DFT results

Q: What does DFT-PBE give for La2CuGa [No. 123]?
A: The energy of formation is -0.35 eV/atom.